First-principles data

Q: What does r2SCAN meta-GGA give for scandium ruthenium silicide (ScRu₂Si) (Cmcm, no. 63)?
A: The interband ε_2 at 0.5 eV is 29, the interband ε_2 at 0.75 eV is 25, the interband ε_2 at 1 eV is 29, the interband ε_2 at 1.25 eV is 32, the interband ε_2 at 1.5 eV is 33 and the interband ε_2 at 2 eV is 17.

Q: What does r2SCAN+U give for cesium potassium manganese fluoride (Cs₂KMn₃F₁₂) (C2/c, no. 15)?
A: The elastic modulus c44 is 15.8 GPa, the elastic modulus c55 is 14.4 GPa, the elastic modulus c66 is 20.8 GPa, the elastic modulus c15 is 1.3 GPa, the elastic modulus c25 is 2.3 GPa and the elastic modulus c35 is -0.6 GPa.

Q: What does r2SCAN+U give for rruffite (Ca₂Cu(AsO₄)₂·2H₂O)?
A: The 3d-projected electron count per Cu site in the occupied bands is 9.2, the band center ε_3d − E_VBM of occupied Cu states is -2.94 eV, the 1s-projected electron count per H site in the occupied bands is 0.4, the band center ε_1s − E_VBM of occupied H states is -7.06 eV, the 4s-projected electron count per As site in the occupied bands is 0.5 and the band center ε_4s − E_VBM of occupied As states is -8.07 eV.

Q: What does r2SCAN meta-GGA give for zinc manganese zirconium sulfide (ZnMnZrS₄) (Imma, no. 74)?
A: The Pugh's ratio B/G is 2.43, the longitudinal wave velocity is 5.45 km s⁻¹, the transverse acoustic velocity is 2.81 km s⁻¹, the mean acoustic wave velocity is 3.15 km s⁻¹, the T_D is 343 K and the κ_min is 0.82 W/(m·K).

Task: estimate the r2SCAN+U result for NaBiCu2O4 (P4/nmm).
Answer: mean Bader atomic volume of sodium 8.4 Å3, mean Bader atomic volume of bismuth 21.7 Å3, mean Bader atomic volume of copper 12.4 Å3 and mean Bader atomic volume of oxygen 14.1 Å3

Task: estimate the r2SCAN+rVV10 result for C₆H₆N₄O₃Pb (P2₁/c, no. 14).
Answer: conduction-band effective mass along b 3.8 m₀, effective mass m_n* for electrons 5° away from the c axis 7.0 m₀ and electron effective mass at 5° from the normal to the bc plane 33 m₀

Q: What does r2SCAN meta-GGA give for K₃PrSb₂O₆ (P3̄m1, no. 164) (remark: 4f levels left out)?
A: The E_hull is 0.0 meV/atom, the crystallographic density D_x is 4.17 g cm⁻³ and the DFT+SOC formation energy is -2.107 eV/atom.

Q: What does r2SCAN+U give for francium potassium molybdenum fluoride (Fr₂KMo₃F₁₂) (R3̄m, no. 166)?
A: The saturation magnetization is 0.10 T.

Task: estimate the r2SCAN+rVV10 result for C₁₈H₂₈N₄O₂S₂Si (P1̄, no. 2).
Answer: principal component of the electric field gradient at the sulfur site 19.6 ×10²¹ V/m², η of the EFG at S 0.03, size of the S NMR quadrupolar coupling C_Q 32.9 MHz and highest-frequency S NQR line 16.5 MHz

Q: What does r2SCAN meta-GGA give for titanium niobium zinc nitride (Ti₂NbZnN) (P4/mmm, no. 123)?
A: The shear modulus G is 73.2 GPa, the Young's modulus is 194 GPa, the Poisson's ratio is 0.33, the crystallographic density D_x is 6.32 g cm⁻³, the bulk modulus of elasticity is 186 GPa and the universal anisotropy factor A_U is 2.2.

Task: estimate the r2SCAN meta-GGA result for titanium tin oxide (Ti₉SnO₂₀) (C2/m, no. 12).
Answer: elastic modulus c11 427 GPa, elastic modulus c12 144 GPa, elastic modulus c13 131 GPa, elastic modulus c22 383 GPa, elastic modulus c23 90.3 GPa and elastic modulus c33 336 GPa

Task: estimate the r2SCAN+rVV10 result for tantalum rhodium telluride (Ta₂RhTe₆) (C2/m, no. 12).
Answer: shortest Rh–Te distance 2.63 angstrom and shortest Ta–Te distance 2.75 angstrom